Computed values

[r2SCAN+rVV10//rev-vdW-DF2] dissociation step SiCl(a) → Cl(a) + Si(a) on PtSi(011) (Si-terminated, b < a < c) (remark: the same calculation in rev-vdW-DF2 missed its lab check): E_TS − E_IS, with the adsorbed reactant as initial state = 0.43 eV
[rev-vdW-DF2 on r2SCAN+rVV10 geometries] amorphous SiO2 of low density, one Cl2 molecule, at one cell's lowest site, centred 3.65 Å from the nearest atom of the undisturbed glass, closest contact Cl to O 2.79 Å (remark: not checked against measurements; the glass is a bond-switching model): E_sol (vs. free gas, < 0 if bound) = -0.55 eV
[HSE06-D3//r2SCAN+rVV10] Co(CO)₃(NO) adsorbed at the fluorinated (0001) face of α-Al₂O₃, 15.3 bridging F per square nanometre, molecular adsorption, coverage 0.73 nm⁻² (remark: not checked against measurements): E_ads (negative for stable adsorption) = -0.46 eV
[r2SCAN+rVV10] vacuum-separated ZrO₂ (001) slab containing 2 cation planes and constructed from the non-centrosymmetric orthorhombic structure (space group Pca2_1), P along [001], double-sided H₂O adsorption (2 per face) with 1 H⁺ removed at P+ and re-adsorbed at P−, all per 27 Å² cell (remark: not checked against measurements): mean cation q_Bader (cation layer 1 from the +P face) = 2.69 e, mean cation q_Bader (cation layer 2 from the +P face) = 2.69 e